{"formula": "polar tetragonal (P4mm) KNbO3(001) slab between the (001) faces of two short-circuited vanadium electrodes", "case": "17 cation planes thick, ending in KO, bcc V strained to fit the film, started as one domain, polarity named as it started", "xc": "RPBE on r²SCAN+rVV10 geometries", "remark": "not checked against measurements; the electrode is strained by up to 5.8%; the film split into two opposed domains, so its polarization and field are only means; sensitive to the k-mesh; carriers spilled into the film in r2SCAN+rVV10, so barriers and fields reflect a pinned band edge, not the interface; rough, as the potential in the film isn't linear", "out-of-plane electric field in the film (negative if it opposes the polarization) [MV/cm]": 0.0}
{"formula": "hydroxylated (-111) surface of monoclinic HfO2 with 2.3 terminal OH/nm² and 2.3 bridging OH/nm²", "case": "band of the C-H stretch of CH3 bonded to Al and Hf (the lower in wavenumber of 2 such; one mode per cell) at the reacting site after the step O-H* + AlMe3 → O-AlMe2* + CH4, 1.3 nm² per periodic cell", "xc": "GGA-PBEsol", "remark": "the product may have lower forms", "mean length of the stretching bonds [Å]": 1.114}
{"formula": "diamond (C)", "case": "Se at a substitutional site (SeC), overall spin moment 0 μB when the defect charge is +2, 1 μB when it is +1", "xc": "r2SCAN meta-GGA", "remark": "such values missed their lab check", "relaxation energy (charge +2, from the geometry of charge +1) [eV]": 0.63, "Huang Rhys factor (charge +2, from the geometry of charge +1)": 13, "effective phonon energy (charge +2, along the +2/+1 configuration coordinate) [meV]": 49, "relaxation energy (charge +1, from the geometry of charge +2) [eV]": 0.48, "Huang Rhys factor (charge +1, from the geometry of charge +2)": 9.9, "effective phonon energy (charge +1, along the +2/+1 configuration coordinate) [meV]": 48}
{"formula": "gaseous GeCl2(PH3)", "case": "name: dichloro(phosphine)germanium", "xc": "G0W0@ωB97X-D3(BJ)//ωB97X-D3(BJ)", "remark": "not checked against measurements", "binding energy of occupied level 9 (counted from the highest, with levels of like energy grouped) [eV]": 22.4, "binding energy of occupied level 10 (counted from the highest, with levels of like energy grouped) [eV]": 23.9, "binding energy of occupied level 11 (counted from the highest, with levels of like energy grouped) [eV]": 24.6}
{"formula": "amorphous phase of In-Ga-Zn-O with 2:1:3 cation stoichiometry", "case": "Ga atom (bonded to 4 O at 1.84 to 1.91 Å), defect-free, melt-quenched sample 3", "xc": "r2SCAN meta-GGA", "remark": "such values missed their lab check; a learned potential made the glass", "quadrupole coupling C_Q of ⁷¹Ga [MHz]": 13.5, "field-gradient asymmetry η": 0.61}
{"formula": "product complex of the gas-phase ligand exchange Nb((CH3)3CN)(N(CH3)2)3 + SiH(CH3)3 → NbH((CH3)3CN)(N(CH3)2)2 + Si(CH3)3(N(CH3)2)", "case": "in the singlet electronic state", "xc": "ωB97X-D3(BJ)", "Si-N distance (bond that the reaction forms) [Å]": 1.81, "Si-N Mayer bond order (bond that the reaction forms)": 0.81}
{"formula": "(2×1)-reconstructed Ge(100) surface with each dimer atom capped by a single I", "case": "etch step F2(g) → F (on a further I) + F (on a further I), with none of the surface's bonds parted, and I-I formed (the first reaction of F2 near the Ge-Ge dimer bond of (*Ge)2(*GeI)GeI), A_cell = 1.28 nm²", "xc": "r²SCAN+rVV10", "zero-point correction to the reaction energy (from the separated reactants to the product) [eV]": 0.01}
{"formula": "zinc-blende ZnS", "sg": "F-43m, No. 216", "case": "pair made of a H interstitial and a substitutional Ag impurity at the Zn site (H_{i}–Ag_{Zn}), minimum-energy configuration at every charge state", "xc": "HSE06 hybrid DFT", "remark": "not checked against measurements", "transition level above valence band (+1/0) [eV]": 0.07, "pressure coefficient of the transition level's height above the valence band (+1/0) [meV/GPa]": -11, "pressure coefficient of the transition level's depth below the conduction band (+1/0) [meV/GPa]": 74}
{"formula": "α-cristobalite SiO2(101) with 4.9 single silanols per nm²", "case": "reaction O-SbCl2* + H2S → O-SbCl(SH)* + HCl (co-reactant's ligand exchange; following O-H* + SbCl3 → O-SbCl2* + HCl; the grafted Sb is bonded to one O of the surface), 1.63 nm² cell", "xc": "transition-state theory on ωB97M-V//r²SCAN+rVV10 with a CCSD(T) cluster correction", "remark": "r2SCAN+rVV10 missed its lab check on barriers; a higher saddle may lie on the way", "log10 of the rate of crossing the barrier in s⁻¹ (from the gas at 1 Torr, per free site, 100 °C)": -5.6, "log10 of the rate of crossing the barrier in s⁻¹ (from the gas at 1 Torr, per free site, 200 °C)": -4.1, "log10 of the rate of crossing the barrier in s⁻¹ (from the gas at 1 Torr, per free site, 300 °C)": -3.1, "log10 of the rate of crossing the barrier in s⁻¹ (from the gas at 1 Torr, per free site, 400 °C)": -2.4, "log10 of the rate constant of crossing the barrier in s⁻¹ (from the adsorbed state, 100 °C)": -1.1, "log10 of the rate constant of crossing the barrier in s⁻¹ (from the adsorbed state, 200 °C)": 1.4}
{"formula": "4H-SiC", "case": "substitutional Os impurity at the Si site (OsSi), 4H polytype, charge +2, spin 1, on the quasi-cubic site of Si, about C3v symmetry, nucleus: Os with 4 C at 1.94 Å, part of the defect and with the most spin", "xc": "HSE06 hybrid DFT", "net spin on the atom (in its Voronoi cell) [electrons]": 1.196, "net s spin on the atom (in its PAW sphere) [electrons]": 0.090, "net p spin on the atom (in its PAW sphere) [electrons]": 0.004, "net d spin on the atom (in its PAW sphere) [electrons]": 1.184, "net f spin on the atom (in its PAW sphere) [electrons]": -0.010}
{"formula": "H interstitial near the Ge(001) interface with SiO2", "case": "1.0 Å deep in the amorphous SiO2 measured from interface #2, number of bonds: 1 to O for charge +1 e, 1 to Ge for charge -1 e", "xc": "HISS", "remark": "one site in one model; shallow levels aren't counted; its rebonding leaves an atom further out short of a bond; its depth differs with its charge", "stable charge with the Fermi level at the VBM of Ge [e]": 1, "stable charge with the Fermi level at the CBM of Ge [e]": -1}
{"formula": "gaseous SbH2(SMe)", "case": "name: dihydrido(methanethiolato)antimony", "xc": "binary-encounter-Bethe (BEB) theory on G0W0 levels//ωB97X-D3(BJ)", "remark": "not checked against measurements", "total electron-impact ionization cross section at 70 eV [Å²]": 13.0, "total electron-impact ionization cross section at 100 eV [Å²]": 12.0, "total electron-impact ionization cross section at 200 eV [Å²]": 8.87, "total electron-impact ionization cross section at 500 eV [Å²]": 4.92, "total electron-impact ionization cross section at 1000 eV [Å²]": 2.91}
{"formula": "surface of amorphous InGaZnO4, initially bare, where 3.4 O per nm² are each replaced by 2 F", "case": "recoil ejection of ZnF from the surface, kick along the outward normal to the group ZnF as a whole with ligands that it shared with its neighbours, which has 2 Zn-O, 2 Zn-F and 1 F-Ga bonds to the surface and whose Zn lies 1.20 Å below the highest atom, 1.16 nm² cell at 0 K, one trajectory after a recoil of 7.585 eV, the departing fragment being the kicked atoms with any ligands that hung on them, less any that have broken away", "xc": "r²SCAN molecular dynamics", "remark": "may be off, as the trajectory didn't conserve energy well; a learned potential made the glass", "force pulling the departing fragment back (at 14.04 fs) [eV/Å]": 4.03, "force pulling the departing fragment back (at 28.33 fs) [eV/Å]": 2.61, "force pulling the departing fragment back (at 44.14 fs) [eV/Å]": 2.10, "force pulling the departing fragment back (at 64.76 fs) [eV/Å]": 1.75, "force pulling the departing fragment back (at 88.76 fs) [eV/Å]": 1.11, "force pulling the departing fragment back (at 115.76 fs) [eV/Å]": 1.63}
{"formula": "reaction Rh(C2H4)2(Cp)* → Rh(C2H4)2* + (Cp)* on Rh(111) precovered with 1.3 (Cp) per nm²", "case": "slab cell with a surface area of 1.57 nm²", "xc": "r²SCAN+rVV10//rev-vdW-DF2", "remark": "the same calculation in rev-vdW-DF2 missed its lab check on clean surfaces' barriers; the path may rise further; any barrier to entering the layer is left out; only an estimate, as no saddle converged; the slab's lower magnetic state isn't used", "energy of the transition state relative to the gas-phase reactant [eV]": -0.88}
{"formula": "alpha-Al2O3", "sg": "R-3c, No. 167", "case": "pair made of a substitutional Mg impurity at the Al site and a substitutional Mg impurity at the Al site (MgAl–MgAl), charge 0, spin 1, about Ci symmetry, nucleus: Al with 6 O at 1.83 to 1.98 Å, 1.96 Å from the atom with the most spin, mean of 2 alike", "xc": "HSE06 hybrid DFT", "remark": "the isotropic part lacks core polarization", "isotropic ²⁷Al hyperfine coupling a [MHz]": -6.59, "axial ²⁷Al hyperfine coupling b (A∥ = a + 2b) [MHz]": 0.52}
{"formula": "NO on S's site in free-standing monolayer 1T-HfS2", "xc": "HSE06 hybrid DFT", "remark": "a lower bound, as the guest's own compounds aren't counted; not checked against measurements", "formation energy when neutral (Hf-rich, with N from N2 gas and O from O2 gas) [eV]": -3.05, "formation energy when neutral (S-rich, with N from N2 gas and O from O2 gas) [eV]": -0.39}
{"formula": "clean Al(111)", "case": "ordered monolayer of the phosphonic acid C8H19O3P (R-PO(OH)2 → RPO3H* + ½ H2, R = octyl)", "xc": "BEEF-vdW on rev-vdW-DF2 geometries", "remark": "not checked against measurements; a thicker slab binds a little more weakly; a small difference, which magnifies errors", "reaction energy per added molecule (on going from 3.63 to 4.15 per nm², negative if favourable) [eV]": -2.5, "reaction energy per added molecule (on going from 4.15 to 4.84 per nm², negative if favourable) [eV]": -1.4}
{"formula": "mono-H-terminated Si(100)-(2×1) (one H bonded to each dimer atom)", "case": "etch step (*Si)2(*SiH)SiH + H2O(g) + H2O(g) → (*Si)2SiH(OH) + *SiH2 + H2O(g) (H2O breaking the Si-Si dimer bond, with a second H2O as the proton's relay), 1.18 nm² slab cell", "xc": "RPBE//r²SCAN+rVV10", "remark": "r2SCAN+rVV10 missed its lab check on barriers", "activation barrier (from the adsorbed state) [eV]": 1.27, "overall barrier (largest rise from any state to a later one, desorption included) [eV]": 1.41}
{"formula": "gas-phase conversion of BCl(CH3)2 to BCl2CH3 via protonolysis by HCl with release of CH4", "xc": "PBE0-D3(BJ)//ωB97X-D3(BJ)", "reaction enthalpy at 298 K [kJ/mol]": -77.6}
{"formula": "bare RuAl(110)", "case": "etch step CH3Cl(g) → CH3 (on 1 Al and 2 Ru) + Cl (on 2 Ru) (CH3Cl breaking its C-Cl bond), 1.00 nm² cell", "xc": "r²SCAN+rVV10", "remark": "not checked against measurements; r2SCAN+rVV10's magnetism here may be an artefact", "activation barrier (from the adsorbed state) [eV]": 0.75, "transition-state energy (relative to the separated reactants) [eV]": -0.05}
{"formula": "ZrSi2", "sg": "Cmcm, No. 63", "xc": "PBEsol + non-self-consistent spin-orbit coupling on rescaled r²SCAN geometries", "remark": "not checked against measurements", "bulk ballistic conductance per area at 300 K (along [100]) [×10¹⁵ S/m²]": 0.340}
{"formula": "aqueous cleavage of the Si-N bond of SiCl(OH)2-NHSiH3 (a cluster model of nitride with leftover Cl) by H2PO4⁻", "case": "with 3 extra explicit water molecules and 1 M etchant, via an associative route", "xc": "ωB97M-V/C-PCM//B3LYP-D4", "remark": "this method missed its lab check", "Gibbs energy of the product complex relative to the separated reactants (25 °C) [kJ/mol]": -28.4}
{"formula": "otherwise adsorbate-free InN(10-10) surface", "case": "reaction Al(CH3)2* → AlCH3* + CH3* (decomposition of an adsorbed fragment; the group's CH3 moves to a surface In atom that is three or more bonds from its site, and its Al atom bonds to a surface N atom that is two bonds from its site) at two bonded surface atoms (In-H and N-Al(CH3)2), in-plane supercell area 1.61 nm²", "xc": "r²SCAN+rVV10", "length of the new C-In bond in the product [Å]": 2.17, "length of the new Al-N bond in the product [Å]": 1.87}
{"formula": "gaseous Hf(CF3)(NMe2)3", "case": "name: tris(dimethylamido)(trifluoromethyl)hafnium", "xc": "ωB97M-V//ωB97X-D3(BJ)", "remark": "not checked against measurements; the ion is at best metastable", "anion vertical detachment energy [eV]": 1.04}